* orthorhombic Cu4Sc4Se7S in Imm2: PET-MAD-S 1.6 (machine-learned potential) volume 23.7 Å³/atom
* 3R-NbS2 in R3m, +2% axial strain in the [11-20] direction: rev-vdW-DF2 (remark: doubtful: the average over energy may be far from the value at the Fermi level itself, and can even change the other way) density of states within about 0.2 eV of the Fermi level 0.944 states/eV per atom